DFT results

With PBEsol, we obtain for PdNiSe4 (P2/m) a volume of 18.2 Å^3/atom.
With PBE, we obtain for ScTaO4 (Cmmm) a volume of 12.2 Å^3/atom.
Calculations on a two-dimensional (2D) nanosheet of GaSb (two layers, parallel, Sb over Ga) with r2SCAN+D3(BJ) yield a WF of 4.44 eV.
With PBEsol, we obtain for MgGeAs2 (I-42d) a theoretical E_g of 0.69 eV.
With PET-OMAD-S+D3(BJ) (machine-learned potential), we obtain for a two-dimensional (2D) nanosheet of MoSe2 (two layers, parallel, Se over Mo) a binding energy per unit area between the two layers of 0.837 J/m2.
With PET-OMAD-S (machine-learned potential), we obtain for Lu2Au2SnGe (P3m1) (1 + 1 superlattice) a Debye temperature derived from elastic moduli of 211.6 K.
Calculations on Ni6GaGe (P4/mmm) (1 + 1 superlattice) with PBE (remark: doubtful) yield a density of states within about 0.4 eV of the Fermi energy of 0.761 states/eV per atom and an electron spin polarization in an energy window around E_F of -25.20 %.
With PBEsol, we obtain for TlPbI3 (Cmcm) a heat of formation of -0.79 eV atom⁻¹.